Crystal	Space group	Theory	V/N [Å^3/atom]
Au3ClCs6H2	C2/m	r2SCAN+rVV10	40.0